Calculated properties

Crystal; Space group; Case; Functional; Remark; Result
clean Cu(111); -; Cl atom (bonded to As, and to Cu of the surface) of intact adsorbed AsCl3, θ = 1.14 nm⁻²; r2SCAN ΔSCF on r2SCAN+rVV10 geometries; "its lab check passed, but had no case like this; at best metastable, as a reacted form is lower"; E_B(Cl 2p3/2) (E_F = 0, calibrated to one experimental line) 198.35 eV
wurtzite GaN with Gd on 50% of the cation sites; -; stress-free, one quasi-random Ga24Gd24N48 cell; r2SCAN; not checked against measurements; "ε_11^S (static, ⊥ c) 13.74; ε_zz (static, z ∥ c) at constant strain 17.63"
HfSi; Pnma; Si on Hf's site; r2SCAN + dilute-defect thermodynamics; not checked against measurements; E_f,eff (low T, stoichiometric composition) 3.43 eV
surface-hydroxylated (0001) α-Al2O3 (areal density of bridging OH = 15.3 nm⁻²); -; "Cl atom (in CH3AlCl; bonded to Al; accepting an H bond from O) of the adsorbed product of the step O-H* + AlMe2Cl → O-AlMeCl* + CH4, θ = 0.73 nm⁻²"; PBEsol ΔSCF on r2SCAN+rVV10 geometries; "not checked against measurements; the product may have lower forms"; core-level Cl 2p3/2 binding-energy shift (relative to Cl bonded to Al in gaseous AlMe2Cl) -3.26 eV
CO on Rh(111); -; -; optB88-vdW//rev-vdW-DF2; the same calculation in rev-vdW-DF2 missed its lab check on binding energies; "harmonic-oscillator adsorption free energy at 10 Pa, 200 °C -0.83 eV; harmonic-oscillator adsorption free energy at 10 Pa, 300 °C -0.59 eV; harmonic-oscillator adsorption free energy at 10 Pa, 400 °C -0.35 eV"
amorphous In-Ga-Zn oxide (In:Ga:Zn = 1:1:4); -; "O atom (bonded to 2 In and 2 Zn; 2.73 Å from the defect) at an O vacancy holding one H (charge -1; as H on metal; the missing O was bonded to 1 In, 1 Ga and 1 Zn; nearest metals Ga at 2.0 Å, In at 2.1 Å, Zn at 2.4 Å, In at 3.2 Å and Zn at 3.5 Å)"; r2SCAN; "such values missed their lab check; a learned potential made the glass; it may ionize in a larger cell; metals trap two of the electrons, and in HSE06 such forms are almost never as stable as charge +1"; "¹⁷O quadrupolar coupling constant C_Q 3.60 MHz; asymmetry parameter of the nuclear quadrupole interaction 0.57"
Pt5TlAs; No. 123; after r2SCAN structural relaxation; HSE06; -; "resistivity–mean free path product for transport along a, constant-λ approximation 55.9 ×10⁻¹⁶ Ω m²; c-axis ρ₀λ figure of merit in the constant-mean-free-path approximation 34.4 ×10⁻¹⁶ Ω m²; ρ·λ (constant-MFP model, with ρ taken as 3/Tr σ) 46.3 ×10⁻¹⁶ Ω m²"
gas-phase reaction MoCp(allyl)(CO)2 → MoCp(CO)2 + allyl; -; -; PBE0-D3(BJ); "not checked against measurements; a ground state's spin is unsure"; "enthalpy of bond dissociation at 298 K 329.3 kJ/mol; entropy of reaction at 298 K and 1 bar 204 J/(mol K)"
the aqueous cleavage of the Si-O bond of Si(NH2)2(OH)-OSiH3 (a cluster model of silicon oxynitride) by F⁻; -; 3 further explicit waters, etchant at 1 mol/L, associative path; ωB97M-V/C-PCM//B3LYP-D4; this method missed its lab check; "Gibbs free energy of the reactant complex relative to the separated reactants at 25 °C 24.5 kJ/mol; G_rel of the 1st TS (forming Si–F bond, 25 °C, zero at separated reactants) 55.8 kJ/mol; G(adduct intermediate) − G(separated reactants) at 25 °C 25.7 kJ/mol; relative free energy of TS2 at 25 °C (Si-O cleavage, separated reactants taken as zero) 65.3 kJ/mol; Gibbs free energy change from the separated reactants to the product complex at 25 °C 17.8 kJ/mol"
HfN; No. 225; vacancy-assisted Li migration, at a Hf lattice site with a paired Hf vacancy, rich limits bounded by the pure elements or by spontaneously forming vacancies, no competing compounds included; PBEsol on r2SCAN geometries; "the same calculation in r2SCAN missed its lab check; diffusion in real samples may be far faster"; "diffusion activation energy at the equilibrium vacancy concentration under Hf-rich conditions 5.65 eV; diffusion activation energy at the equilibrium vacancy concentration under N-rich conditions 3.76 eV"
scandium-doped wurtzite AlN (33.3% of cation sites) with dopants only in alternate basal planes; -; unstrained single-domain Al32Sc16N48 supercell; r2SCAN+rVV10; -; "piezoelectric coefficient e33 1.95 C m⁻²; piezoelectric coefficient e31 -0.62 C m⁻²; piezoelectric coefficient e15 -0.30 C m⁻²; e31,f -1.70 C m⁻²"
one Re atom on freestanding single-layer h-BN with an isolated B monovacancy; -; -; r2SCAN+rVV10; this method missed its lab check; "relative energy of the deepest site (zero: Re atom in its bulk) -1.12 eV; E_f of the penetration transition state (μ_Re = bulk Re) 0.01 eV; most favorable site energy, adatom on the perfect sheet as reference -8.85 eV; transition-state energy for passing through the sheet, relative to an adatom on the pristine sheet -7.73 eV"